Simulation summary

K₂InUBr₆ (#12); r²SCAN+U; density-of-states mass of conduction electrons 0.80 m_e; N_C (300 K) 1.8e+19 per cm³; energy distance to the next-lowest conduction band with the same spin orientation 0.03 eV; absolute energy difference between the majority- and minority-spin conduction band edges 0.32 eV; valence-band hole effective mass 40 m_e; m*_DOS,h 11 m_e
Li₃Tl₃HgBr₈ (#166); r²SCAN+rVV10; density-of-states mass of conduction electrons 0.67 m_e; N_C (300 K) 1.4e+19 per cm³; energy difference between the first and second conduction bands 0.44 eV; valence-band hole effective mass 0.77 m_e; m*_DOS,h 1.2 m_e; effective density of states for holes at room temperature 3.4e+19 per cm³
C7H24NNaO5S2 (P-1); r²SCAN+rVV10; density-of-states mass of conduction electrons 2.5 m_e; N_C (300 K) 1e+20 per cm³; energy difference between the first and second conduction bands 0.05 eV; valence-band hole effective mass 33 m_e; m*_DOS,h 15 m_e; effective density of states for holes at room temperature 1.5e+21 per cm³
Ba₂Zn₂AsPO (#8); r2SCAN; density-of-states mass of conduction electrons 0.43 m_e; N_C (300 K) 7.2e+18 per cm³; energy difference between the first and second conduction bands 1.09 eV; valence-band hole effective mass 0.63 m_e; m*_DOS,h 1.5 m_e; effective density of states for holes at room temperature 4.8e+19 per cm³
Rb₃PS₄ (#62); r²SCAN+rVV10; density-of-states mass of conduction electrons 1.2 m_e; N_C (300 K) 3.2e+19 per cm³; energy difference between the first and second conduction bands 0.00 eV; valence-band hole effective mass 4.2 m_e; m*_DOS,h 3.6 m_e; effective density of states for holes at room temperature 1.7e+20 per cm³
BaLaAuTeS₂ (#63); r²SCAN+rVV10; density-of-states mass of conduction electrons 1.3 m_e; N_C (300 K) 3.9e+19 per cm³; energy difference between the first and second conduction bands 0.11 eV; valence-band hole effective mass 0.65 m_e; m*_DOS,h 1.4 m_e; effective density of states for holes at room temperature 3.9e+19 per cm³
ZrSe₂ (#194); r²SCAN+rVV10; density-of-states mass of conduction electrons 6.4 m_e; N_C (300 K) 4e+20 per cm³; energy difference between the first and second conduction bands 0.00 eV; valence-band hole effective mass 0.42 m_e; m*_DOS,h 0.95 m_e; effective density of states for holes at room temperature 2.3e+19 per cm³
Sc₂(CN₂)₃ (#167); r2SCAN; density-of-states mass of conduction electrons 8.7 m_e; N_C (300 K) 6.4e+20 per cm³; energy difference between the first and second conduction bands 0.00 eV; valence-band hole effective mass 2.5 m_e; m*_DOS,h 14 m_e; effective density of states for holes at room temperature 1.3e+21 per cm³
HgTiTeO₆ (#163); r2SCAN; density-of-states mass of conduction electrons 0.40 m_e; N_C (300 K) 6.4e+18 per cm³; energy difference between the first and second conduction bands 0.39 eV; valence-band hole effective mass 1.2 m_e; m*_DOS,h 2.7 m_e; effective density of states for holes at room temperature 1.1e+20 per cm³
SrS₃ (#113); r2SCAN; density-of-states mass of conduction electrons 1.2 m_e; N_C (300 K) 3.2e+19 per cm³; energy difference between the first and second conduction bands 0.09 eV; valence-band hole effective mass 2.4 m_e; m*_DOS,h 4.7 m_e; effective density of states for holes at room temperature 2.6e+20 per cm³
RaNp(PO₄)₂ (#15); r2SCAN; density-of-states mass of conduction electrons 27 m_e; N_C (300 K) 3.4e+21 per cm³; energy distance to the next-lowest conduction band with the same spin orientation 0.27 eV; valence-band hole effective mass 30 m_e; m*_DOS,h 18 m_e; effective density of states for holes at room temperature 1.9e+21 per cm³
AgInTe₂ (#115); r²SCAN+rVV10; density-of-states mass of conduction electrons 0.051 m_e; N_C (300 K) 2.9e+17 per cm³; energy difference between the first and second conduction bands 1.66 eV; valence-band hole effective mass 0.44 m_e; m*_DOS,h 1.0 m_e; effective density of states for holes at room temperature 2.5e+19 per cm³
Ga₂GeCl₈ (#12); r²SCAN+rVV10; density-of-states mass of conduction electrons 1.7 m_e; N_C (300 K) 5.5e+19 per cm³; energy difference between the first and second conduction bands 0.02 eV; valence-band hole effective mass 3.3 m_e; m*_DOS,h 4.9 m_e; effective density of states for holes at room temperature 2.7e+20 per cm³
cubic diamond (C); r2SCAN; density-of-states mass of conduction electrons 1.6 m_e; N_C (300 K) 5.2e+19 per cm³; energy difference between the first and second conduction bands 1.86 eV; valence-band hole effective mass 0.42 m_e; m*_DOS,h 1.3 m_e; effective density of states for holes at room temperature 3.5e+19 per cm³; vs expt.: hole mass 0.75 m_e (diamond, 298 K)
LiCeCuS3 (P21/m); r2SCAN; density-of-states mass of conduction electrons 36 m_e; N_C (300 K) 5.4e+21 per cm³; energy difference between the first and second conduction bands 0.00 eV; valence-band hole effective mass 1.9 m_e; m*_DOS,h 2.3 m_e; effective density of states for holes at room temperature 8.5e+19 per cm³
C₂H₁₀As₂N₂O₄ (#15); r²SCAN+rVV10; density-of-states mass of conduction electrons 2.1 m_e; N_C (300 K) 7.4e+19 per cm³; energy difference between the first and second conduction bands 0.40 eV; valence-band hole effective mass 2.3 m_e; m*_DOS,h 2.7 m_e; effective density of states for holes at room temperature 1.1e+20 per cm³
LiCuGa2S4 (I-4); r2SCAN; density-of-states mass of conduction electrons 0.26 m_e; N_C (300 K) 3.3e+18 per cm³; energy difference between the first and second conduction bands 0.68 eV; valence-band hole effective mass 1.6 m_e; m*_DOS,h 2.1 m_e; effective density of states for holes at room temperature 7.6e+19 per cm³
α-SrGeO₃; r2SCAN; density-of-states mass of conduction electrons 0.45 m_e; N_C (300 K) 7.6e+18 per cm³; energy difference between the first and second conduction bands 1.26 eV; valence-band hole effective mass 4.4 m_e; m*_DOS,h 6.3 m_e; effective density of states for holes at room temperature 3.9e+20 per cm³
(CH₃NH₃)₂AgRuCl₆ (#2); r²SCAN+rVV10; density-of-states mass of conduction electrons 19 m_e; N_C (300 K) 2.1e+21 per cm³; energy distance to the next-lowest conduction band with the same spin orientation 1.28 eV; valence-band hole effective mass 8.0 m_e; m*_DOS,h 4.9 m_e; effective density of states for holes at room temperature 2.7e+20 per cm³
Tl₃Sr₂PaS₆ (#12); r²SCAN+rVV10; density-of-states mass of conduction electrons 15 m_e; N_C (300 K) 1.5e+21 per cm³; energy difference between the first and second conduction bands 0.02 eV; valence-band hole effective mass 0.69 m_e; m*_DOS,h 0.74 m_e; effective density of states for holes at room temperature 1.6e+19 per cm³
Na₆SrI₈ (#225); r²SCAN+rVV10; density-of-states mass of conduction electrons 0.29 m_e; N_C (300 K) 3.9e+18 per cm³; energy difference between the first and second conduction bands 0.54 eV; valence-band hole effective mass 1.8 m_e; m*_DOS,h 4.4 m_e; effective density of states for holes at room temperature 2.3e+20 per cm³
ordered Cs₀.₆Na₀.₄I₀.₆Cl₀.₄ (#139); r²SCAN+rVV10; density-of-states mass of conduction electrons 0.37 m_e; N_C (300 K) 5.6e+18 per cm³; energy difference between the first and second conduction bands 0.35 eV; valence-band hole effective mass 2.0 m_e; m*_DOS,h 4.7 m_e; effective density of states for holes at room temperature 2.6e+20 per cm³
Nd3NiAlS7 (P63); r2SCAN; density-of-states mass of conduction electrons 5.7 m_e; N_C (300 K) 3.4e+20 per cm³; energy distance to the next-lowest conduction band with the same spin orientation 0.00 eV; valence-band hole effective mass 2.8 m_e; m*_DOS,h 7.2 m_e; effective density of states for holes at room temperature 4.8e+20 per cm³
Sr₄LaMn₅O₁₃ (#6); r²SCAN+U; density-of-states mass of conduction electrons 4.8 m_e; N_C (300 K) 2.6e+20 per cm³; energy distance to the next-lowest conduction band with the same spin orientation 0.22 eV; valence-band hole effective mass 2.7 m_e; m*_DOS,h 6.0 m_e; effective density of states for holes at room temperature 3.7e+20 per cm³